Simulation summary

[DFT-HSE06] zincblende Si0.5Ge0.5 in #216, interstitial manganese (Mn_i), an ordered alloy, charge +1, spin 2, about C3v symmetry, nucleus: Ge with 4 Si at 2.40 Å, 4.8 Å from the atom with the most spin (remark: the isotropic part lacks core polarization): ⁷³Ge Fermi contact hyperfine interaction = 2.57 MHz, uniaxial part (A∥ − A_iso)/2 of the Ge-73 hyperfine tensor = -0.06 MHz
[r2SCAN on HSE06 geometries] germanium (Ge), carbon–vacancy pair (V_Ge–C_Ge), at the measured lattice, charge -3, spin 1/2, about Cs symmetry, nucleus: Ge with 3 Ge at 2.50 to 2.51 Å, 4.12 Å from the atom with the most spin, mean of 2 alike (remark: the isotropic part lacks core polarization): ⁷³Ge Fermi contact hyperfine interaction = -9.84 MHz, uniaxial part (A∥ − A_iso)/2 of the Ge-73 hyperfine tensor = -0.45 MHz
[r2SCAN on HSE06 geometries] rutile GeO2 in P42/mnm, Ru on Ge's site, charge 0, spin 1, about D2h symmetry, nucleus: Ge with 6 O at 1.88 to 1.91 Å, 3.44 Å from the atom with the most spin, mean of 4 alike (remark: the isotropic part lacks core polarization): ⁷³Ge Fermi contact hyperfine interaction = 1.47 MHz, uniaxial part (A∥ − A_iso)/2 of the Ge-73 hyperfine tensor = -0.04 MHz